Simulation summary

crystal; case; theory; remark; result
α-cristobalite SiO₂(101) with a single-silanol density of 4.9 nm⁻²; reaction O-H* + ZrCp(NMe2)3 → O-Zr(NMe2)3* + CpH (first ligand exchange), simulation box cross-sectional area: 1.63 nm2; HSE06-D3(BJ)//r²SCAN+rVV10; "r2SCAN+rVV10 missed its lab check on barriers; a barrierless path may exist; a higher saddle may lie on the way"; "transition-state energy above the adsorbed reactants 0.94 eV; ETS relative to the separated reactants -0.20 eV"
clean (2×2)-reconstructed GaN(0001̄) with gallium adatoms; "reaction B(C2H5)3(g) → B(C2H5)2* + C2H5* (dissociative adsorption; B(C2H5)2 goes to the N rest atom and C2H5 to the Ga adatom) at an adatom and the nearest rest atom (bare Ga and bare N), slab model with a 1.05 nm² lateral cell"; r²SCAN+rVV10; this method missed its lab check on barriers; "transition-state energy relative to the adsorbed state 0.39 eV; transition state energy with respect to the isolated reactants -0.73 eV; reverse activation barrier Ea(rev) 2.44 eV; overall kinetic barrier (largest cumulative energy climb between any state and a later one) 0.39 eV"
bare Cu(100); reaction N2H4 → NH2* + NH2* (dissociative adsorption), 1.01 nm² cell; rev-vdW-DF2//r²SCAN+rVV10; r2SCAN+rVV10 missed its lab check on barriers; "transition-state energy relative to the adsorbed state 0.80 eV; transition state energy with respect to the isolated reactants -0.18 eV; reverse activation barrier Ea(rev) 2.14 eV"
clean (110)-oriented AlSb surface; "reaction Si2H6(g) → SiH3* + SiH3* (dissociative adsorption; SiH3 goes to the Sb atom and SiH3 to the Al atom) at two bonded surface atoms (bare Al and bare Sb), slab model with a 1.61 nm² lateral cell"; ωB97M-V//r²SCAN+rVV10; r2SCAN+rVV10 missed its lab check on barriers; "transition-state energy relative to the adsorbed state 1.66 eV; transition state energy with respect to the isolated reactants 0.90 eV; reverse activation barrier Ea(rev) 1.87 eV; overall kinetic barrier (largest cumulative energy climb between any state and a later one) 1.66 eV"
otherwise H-terminated (110) face of diamond; "reaction CH3* → CH2* + H* (decomposition of an adsorbed fragment; the group's H moves to a surface C atom that is bonded to its site) at two bonded surface atoms (C-CH3 and bare C), simulation box cross-sectional area: 1.07 nm2"; HSE06-D3(BJ)//r²SCAN+rVV10 with a ωB97M-V cluster correction; r2SCAN+rVV10 missed its lab check on barriers; "energy barrier 1.77 eV; reverse activation barrier Ea,r 1.84 eV"
Si(100)-(2×1):OH,H (1 OH + 1 H per dimer, all OH on one side of the row); "reaction O-H* + O-Zr(C5H5)(NMe2)2* → (O)2Zr(C5H5)(NMe2)* + HNMe2 (later ligand exchange; following O-H* + ZrCp(NMe2)3 → O-Zr(C5H5)(NMe2)2* + HNMe2; the grafted Zr is bonded to one O of the surface), simulation box cross-sectional area: 1.18 nm2"; HSE06-D3(BJ)//r²SCAN+rVV10 with a ωB97M-V cluster correction; "r2SCAN+rVV10 missed its lab check on barriers; may be largely strain"; "energy barrier 0.33 eV; reverse activation energy relative to the adsorbed products 1.00 eV; largest energy rise from any state to any later state along the reaction coordinate, including product desorption 0.62 eV"
AlOF (amorphous); ligand transfer F* + Al(C2H5)3 → C2H5* + AlF(C2H5)2, which hands C2H5 to a top Al atom (originally bonded to 4 F and 2 O), periodic surface cell, 1.39 nm² in area; rev-vdW-DF2//r²SCAN+rVV10; "r2SCAN+rVV10 missed its lab check on barriers; a higher saddle may lie on the way; a lower path may exist; one site of one small amorphous model; the saddle may be that of another motion; the starting site has a lower form"; "ΔE‡ relative to the adsorbed state 1.37 eV; TS energy relative to separated reactants 0.29 eV; reverse activation energy from the adsorbed products 1.43 eV"
InAs (110) surface, otherwise clean; "reaction AsH2C(CH3)3(g) + CH3* → AsHC(CH3)3* + CH4(g) (exchange with a surface group; the molecule's H atom bonds to the surface group's C atom, and the rest of the molecule stays on the surface) at a surface In atom, neighbouring As capped by H, 1.57 nm² simulation cell"; HSE06-D3(BJ)//r²SCAN+rVV10; not checked against measurements; "transition-state energy relative to the adsorbed state 1.14 eV; transition state energy with respect to the isolated reactants -0.13 eV; reverse activation energy from the adsorbed products 1.45 eV"
H-terminated Ge(110) except at the reaction site; "reaction SnCl3* + H* → SnCl2* + HCl(g) (elimination from an adsorbed fragment; the group's Cl leaves with the other site's H) at two bonded surface atoms (Ge-SnCl3 and Ge-H), slab model with a 1.36 nm² lateral cell"; RPBE//r²SCAN+rVV10; "not checked against measurements; no saddle was found; the path's product lies well above the lowest"; energy barrier 1.29 eV
4H-SiC(0001), with one OH on each top Si atom; reaction O-H* + AlMe3 → O-AlMe2* + CH4 (first ligand exchange), 0.98 nm² cell; HSE06-D3(BJ)//r²SCAN+rVV10 with a ωB97M-V cluster correction; "r2SCAN+rVV10 missed its lab check on barriers; a lower path may exist; on the hexagonally stacked one of this polytype's two terraces"; "transition-state energy above the adsorbed reactants 0.63 eV; ETS relative to the separated reactants -0.17 eV; reverse activation energy relative to the adsorbed products 2.44 eV; largest energy rise from any state to any later state along the reaction coordinate, including product desorption 0.63 eV"
amorphous SiOCN containing 11 atomic percent hydrogen (modeled as Si₄₀O₄₀N₁₈C₁₀H₁₄); reaction Si-N + HBr → Si-Br + H-N of one molecule with one Si-N bond, at the bond site of the lowest-energy saddle point identified; r²SCAN on r²SCAN+rVV10 geometries; "barely checked against measurements; the glass is a bond-switching model; probably about 0.2 eV too low, to judge by coupled cluster on molecules; the attacked bond doesn't fully break"; ΔE‡ relative to the molecule's lowest minimum beside the bond 0.54 eV
hydroxylated (0001) surface of hexagonal La₂O₃ with 10.0 OH groups per nm²; reaction O-H* + AlMe3 → O-AlMe2* + CH4 (first ligand exchange), slab model with a 1.20 nm² lateral cell; ωB97M-V//r²SCAN+rVV10; r2SCAN+rVV10 missed its lab check on barriers; "transition-state energy relative to the adsorbed state 0.78 eV; transition state energy with respect to the isolated reactants -1.52 eV"
(0001) surface of β-Si₃N₄ terminated by NH₂ (6.0 nm⁻²) and NH (6.0 nm⁻²); "etch step (*N)2(*NH)HfF + HF(g) → (*N)2HfF2···*NH2 (HF adding across the Hf-N back bond (to *NH); Hf in place of the reacting Si atom; the site also has a dative bond to *NH), simulation box with 1.50 nm² in-plane area"; rev-vdW-DF2//r²SCAN+rVV10; r2SCAN+rVV10 missed its lab check on barriers; "intrinsic activation barrier (referenced to the adsorbed reactants) 0.72 eV; barrier height relative to the separated reactants -0.02 eV; backward barrier 1.51 eV; Ea,overall (largest value of later-state energy minus earlier-state energy) 0.72 eV"
hydroxylated wurtzite ZnO(0001), with 5.6 bridging OH per nm²; reaction O-H* + BCl3 → O-BCl2* + HCl (first ligand exchange), simulation box cross-sectional area: 1.08 nm2; rev-vdW-DF2//r²SCAN+rVV10; "r2SCAN+rVV10 missed its lab check on barriers; a barrierless path may exist; a higher saddle may lie on the way; other bonds change too; the polar slab has an unscreened field; the saddle may be that of another motion"; "energy barrier from an intermediate 1.56 eV; ETS relative to the separated reactants -1.75 eV; reverse activation energy from an intermediate 1.23 eV; largest energy rise from any state to any later state along the reaction coordinate, including product desorption 1.97 eV"
clean (110)-oriented GaAs surface; "reaction AsH3(g) → AsH2* + H* (dissociative adsorption; AsH2 goes to the In atom and H to the As atom) at two bonded surface atoms (bare In and bare As), slab model with a 1.35 nm² lateral cell"; rev-vdW-DF2//r²SCAN+rVV10; r2SCAN+rVV10 missed its lab check on barriers; "transition-state energy relative to the adsorbed state 1.23 eV; transition state energy with respect to the isolated reactants 0.74 eV; reverse activation barrier Ea(rev) 1.30 eV"
GaSb (110) surface, otherwise clean; "reaction AsH2C(CH3)3(g) + CH3* → AsHC(CH3)3* + CH4(g) (exchange with a surface group; the molecule's H atom bonds to the surface group's C atom, and the rest of the molecule stays on the surface) at a surface Ga atom, neighbouring Sb capped by H, 1.58 nm² simulation cell"; ωB97M-V//r²SCAN+rVV10; not checked against measurements; "transition-state energy relative to the adsorbed state 1.52 eV; transition state energy with respect to the isolated reactants 0.42 eV; reverse activation energy from the adsorbed products 1.58 eV"
CaF2(111); ligand transfer F* + Sn(acac)2 → acac* + SnF(acac), which hands acac to a top Ca atom (originally bonded to 7 F), 1.52 nm² cell; RPBE//r²SCAN+rVV10; "r2SCAN+rVV10 missed its lab check on barriers; a higher saddle may lie on the way; a lower path may exist"; "ΔE‡ relative to the adsorbed state 0.62 eV; TS energy relative to separated reactants 1.31 eV; reverse activation energy from the adsorbed products 0.64 eV; maximum energy climb along the path through desorption, from any state to a later one 1.31 eV"
LaAlO₃ in the amorphous state; reaction Al-O + H2O → Al-OH + H-O of one molecule with one Al-O bond, single site picked for low TS energy, d(Al–O) = 1.71 Å, attacked Al coordination 4 O, leaving O coordination 1 Al + 2 La, angles to the bond at that O = 128°, 130°; rev-vdW-DF2 on r²SCAN+rVV10 geometries; "barely checked against measurements; a learned potential made the glass; other bonds change too; probably about 0.2 eV too low, to judge by coupled cluster on molecules; the search is unsure in glasses with a metal; includes the molecule's move from another atom, where it may react more easily; the attacked bond doesn't fully break"; ΔE‡ relative to the molecule's lowest minimum beside the bond 0.30 eV
H-passivated InN(0001), except at the reaction site; reaction CH3* + H* → CH4(g) (recombinative desorption) at two neighbouring top atoms (In-CH3 and In-H), 0.75 ML H coverage, 1.30 nm² surface cell; RPBE//r²SCAN+rVV10; r2SCAN+rVV10 missed its lab check on barriers; energy barrier 1.71 eV
bare Ta(110); reaction Ti(NMe2)4 → Ti(NMe2)3* + NMe2* (dissociative adsorption), 1.23 nm² cell; RPBE//r²SCAN+rVV10; "r2SCAN+rVV10 missed its lab check on barriers; its electronic state is in doubt"; "transition-state energy relative to the adsorbed state 0.46 eV; transition state energy with respect to the isolated reactants 0.50 eV; reverse activation barrier Ea(rev) 0.11 eV; overall kinetic barrier (largest cumulative energy climb between any state and a later one) 0.50 eV"
θ-TaN(0001), with a full layer of NH in the places of the next N; reaction N-H* + InMe3 → N-InMe2* + CH4 (first ligand exchange), 0.89 nm² cell; rev-vdW-DF2//r²SCAN+rVV10; "r2SCAN+rVV10 missed its lab check on barriers; a structure isn't fully relaxed; its electronic state is in doubt"; "transition-state energy relative to the adsorbed state 0.95 eV; transition state energy with respect to the isolated reactants 0.46 eV; reverse activation energy from the adsorbed products 1.60 eV; overall barrier height, largest energy difference between any state and a later, higher one, counting desorption 0.95 eV"
α-AlF₃(011̄2) at its sixfold-coordinated site; ligand transfer F* + B(CH3)3 → CH3* + BF(CH3)2, which hands CH3 to a top Al atom (originally bonded to 6 F), periodic surface cell, 1.92 nm² in area; HSE06-D3(BJ)//r²SCAN+rVV10; "r2SCAN+rVV10 missed its lab check on barriers; a higher saddle may lie on the way; the saddle may be that of another motion"; "ΔE‡ relative to the adsorbed state 0.97 eV; TS energy relative to separated reactants 0.35 eV; reverse activation energy from the adsorbed products 1.06 eV"
bare monoclinic WO3(001); "etch step *OH + *OH → *O + H2O(g) (H2O forming from OH and a neighbouring OH; once the site has reacted with 2 HF), 1.08 nm² cell"; ωB97M-V//r²SCAN+rVV10; "not checked against measurements; the initial surface may have a lower form"; "reaction barrier 1.04 eV; reverse activation energy from the adsorbed products 1.23 eV"
hydroxylated monoclinic HfO2(-111), with 2.3 terminal OH and 2.3 bridging OH per nm²; "reaction O-Zr(C5H5)(NMe2)2* + H2O → O-Zr(C5H5)(NMe2)(OH)* + HNMe2 (co-reactant's ligand exchange; following O-H* + ZrCp(NMe2)3 → O-Zr(C5H5)(NMe2)2* + HNMe2; the grafted Zr is bonded to two O of the surface), 1.31 nm² cell"; HSE06-D3(BJ)//r²SCAN+rVV10; "r2SCAN+rVV10 missed its lab check on barriers; a higher saddle may lie on the way; the barrier may be largely the molecule's release from another site"; "transition-state energy relative to the adsorbed state 2.13 eV; transition state energy with respect to the isolated reactants 0.88 eV; reverse activation energy from the adsorbed products 0.83 eV"